We ran r2SCAN+rVV10 on HgWSe2 (P-6m2, #187) and found that its net magnetic moment μ is 0.00 μ_B/atom.
When InSbO4 (I41md, #109) is calculated with r2SCAN meta-GGA, the bulk modulus K is 187 GPa.
When Ti3Fe5ZnSn3 (P3m1, #156) is calculated with HSE06 hybrid DFT, the theoretical energy gap is 0.00 eV.
We ran an optimally tuned hybrid (PBE-based, with a spin-orbit correction) on Rb2PtAs2 (Cmcm, #63) and found that its theoretical direct–fundamental bandgap difference (optimally tuned hybrid functional) is 0.02 eV.
When a (10-10)-oriented Sn4O3F2 surface (R3, #146) is calculated with r2SCAN+rVV10, the surface energy is 0.27 J/m^2.
We ran r2SCAN meta-GGA on MgZr3N4 (I4/mmm, #139) and found that its calculated density is 6.30 g/cm³, its energy relative to competing phases is 14 meV atom⁻¹, its cohesion energy is 6.54 eV/atom and its N(E_F) is 0.22 per eV per atom.
When Zr2Ti2Nb5Pb (P4/mmm) is calculated with DFT (PBEsol), the calculated density is 8.40 g/cm³ and the N(E_F) is 1.13 per eV per atom.
We ran r2SCAN meta-GGA on La3IrBe3B2 (P-62m, #189) and found that its shear modulus is 40 GPa and its modulus of elasticity in tension is 104 GPa.
We ran r2SCAN+D4 on Ga4V2O11 (R32, #155) and found that its ΔE_f is -2.21 eV/atom.
We ran r2SCAN+rVV10 on InZrSe3 (P-3m1, #164) and found that its shear modulus is 20 GPa and its modulus of elasticity in tension is 49 GPa.
When a (221)-oriented elpasolite-type K2LiFeF6 surface (Fm-3m, #225) is calculated with r2SCAN meta-GGA, the surface energy is 0.49 J/m^2.
We ran r2SCAN+U on MnTiGeO5 (P-1, #2) and found that its V/N is 11.7 Å3/atom.
We ran r2SCAN meta-GGA on Tc2Os3C (P-6m2) and found that its bulk modulus K is 399 GPa.
We ran r2SCAN meta-GGA on HfW2N4 (Pbcn) and found that its theoretical E_g^dir is 1.39 eV.
We ran r2SCAN meta-GGA on HoCo3B2 (P6/mmm, #191) and found that its calculated density is 9.50 g/cm³, its energy relative to competing phases is 14 meV atom⁻¹ and its N(E_F) is 0.31 per eV per atom.
We ran HSE06 with spin-orbit coupling where it matters, over all directions on Mg2CdAs2 (Fdd2, #43) (carriers: both) and found that its electron effective mass is 0.10 m0.
We ran DFT (PBEsol) on a (100)-oriented BaAg9 surface (C2/m, #12) and found that its surface energy is 0.71 J/m^2.
When a (111)-oriented MgPt5Si surface (P4/mmm, #123) is calculated with r2SCAN meta-GGA, the electron work function is 4.95 eV.
We ran r2SCAN meta-GGA on BeZr6Cl12 (R-3) and found that its position of the strongest Raman peak above 50 cm⁻¹ is 220 cm^-1, its Raman scattering efficiency of the strongest peak above 50 cm⁻¹ is 4054.3 10⁻⁹ per cm and steradian, its total Raman scattering efficiency above 50 cm⁻¹ (excluding LO modes) is 11713.0 10⁻⁹ per cm and steradian, its fraction of the total integrated Raman intensity in the strongest peak is 35 % and its highest Γ-point phonon frequency without LO–TO splitting is 708 cm^-1.
We ran r2SCAN+U on TlPbCuSiO4 (P21/c) and found that its calculated density is 6.81 g/cm³.
When ordered Mg0.75Cd0.25Sb2 (C222, #21) (temperature: 300) is calculated with Boltzmann equation in r2SCAN+rVV10, the r2SCAN BTE lattice thermal conductivity at 300 K, averaged over x, y and z is 2.12 W/m-K, the smallest principal value of the lattice thermal conductivity tensor at 300 K from the Boltzmann transport equation with r²SCAN is 1.59 W/m-K, the ratio of maximum to minimum directional lattice thermal conductivity at 300 K from the Boltzmann transport equation with the r2SCAN functional is 1.64, the ⟨Γ/ω⟩ (phonon BTE, r2SCAN, 300 K) is 1.32 % and the fraction of the phonon thermal conductivity carried by interband tunneling at 300 K (r2SCAN BTE) is 3.52 %.
When Se (P2/c) is calculated with r2SCAN meta-GGA, the calculated density is 4.28 g/cm³ and the cohesion energy is 2.51 eV/atom. Experimentally, Se (P3121) has a cohesive energy of 2.35 eV per atom (sublimation energy). Experimentally, Se (phase not stated) has a density of 4.81 g/cm³ (printed as specific gravity).
When TiP2O7 (Pc, #7) is calculated with r2SCAN+rVV10, the V/N is 13.5 Å3/atom.
When a (01-1)-oriented Lu2Sc2Te3Se2S2 surface (P-1, #2) is calculated with r2SCAN meta-GGA, the surface energy is 0.26 J/m^2.